formula & space group & functional & remark & result \\
\hline
Rb2Zn(SeO4)2·6H2O & P21/c & r²SCAN & - & effective mass of electrons 0.59 mₑ \\
La4YTe5 & I4/mmm & r2SCAN+rVV10 & - & unscreened Drude plasma energy 4.36 eV; lowest unscreened intraband plasma energy over electric-field directions 3.70 eV; first (lowest) plasmon energy 10.38 eV; solar energy absorption of an opaque layer 51 %; luminous transmittance T_lum for a 10 nm thin film 73 %; energy width ΔE of the hyperbolic window 0.00 eV \\
U2Ni3PtSi4 & P-4m2 & r²SCAN & - & net magnetic moment μ 0.00 Bohr magnetons per atom \\
C11H10BrNO2 & P21 & r2SCAN+rVV10 & - & Br NQCC (absolute value) 506 MHz; highest nuclear quadrupole resonance frequency of bromine 253 MHz \\
NaGaGe & P63/mmc & r²SCAN & - & bulk elastic modulus 37 GPa \\
Dy2Hf2Mo7O28 & C2/c & r²SCAN & 4f levels left out & calculated direct gap Eg^dir 3.65 eV; calculated band gap in the presence of spin-orbit coupling 3.62 eV; calculated direct gap Eg,dir with spin-orbit coupling included 3.64 eV \\
BaLuAgSe2S & Cmcm & HSE & - & calculated bandgap energy 2.15 eV \\
Ni2Zn5 & P4/mbm & r²SCAN & - & volume per atom 13.1 Å^3/atom \\
ScTi6Sn4 & R-3m & r²SCAN & - & mean Bader charge on scandium atoms 1.49 e; mean Bader charge on titanium atoms 0.84 e; mean Bader charge on tin atoms -1.63 e \\
KTl2MoCl6 & R-3m & r2SCAN+U+rVV10 & - & dNN(Mo–Cl) 2.46 angstrom; dNN(K–Cl) 3.05 angstrom; dNN(Tl–Cl) 3.12 angstrom \\
Al2(CN2)3 & R-3c & r²SCAN & - & electron effective mass in the ab plane 1.3 mₑ; electron m* (∥ c) 0.73 mₑ \\
Ca2Rh4ZnGe3 & P-4m2 & r²SCAN & - & unscreened Drude plasma energy 3.96 eV; lowest unscreened intraband plasma energy over electric-field directions 3.33 eV; first (lowest) plasmon energy 14.01 eV; plasmonic quality factor −ε1/ε2 at 633 nm 0.31; solar energy absorption of an opaque layer 39 %; luminous transmittance T_lum for a 10 nm thin film 28 % \\